Simulation summary

When Cs2HgOsF6 in C2/m is calculated with r²SCAN, the energy of formation is -2.22 eV/atom.